With HSEsol, we obtain for Hf₃S₅Te (P3m1) (+3.6% (0001) biaxial strain) a theoretical minimum vertical band gap of 0.712 eV.
Calculations on silicon tetrafluoride (I-43m) (external pressure of 2 GPa) with rev-vdW-DF2 yield a theoretical minimum vertical band gap of 8.384 eV.
With HSEsol, we obtain for RbTaBr6 (R-3m) a theoretical minimum vertical band gap of 3.059 eV and a harmonic average of the effective mass of holes over crystal directions of 1.751 m_e.
Calculations on PICl₆ (P-42₁m) with PBEsol+D3(BJ) yield a theoretical minimum vertical band gap of 2.051 eV.
With HSE06 hybrid DFT, we obtain for Y4SeTe5 (C2/m) (-1.2% biaxial strain in the (010) plane) (remark: doubtful) a theoretical minimum vertical band gap of 0.325 eV.
Calculations on CsSrH₃ (Pm-3m) (+1% uniaxial strain parallel to [001]) with HSE06@PBE yield a theoretical minimum vertical band gap of 3.793 eV.
With evGW@r²SCAN, we obtain for In₂Ga₂Te₃S₃ (Cm) a theoretical minimum vertical band gap of 1.316 eV.
With DFT (PBEsol), we obtain for Li₄UO₅ (I4/m) (under biaxial strain of +2.25% in the (001) plane, other dimensions fixed) a theoretical minimum vertical band gap of 2.183 eV.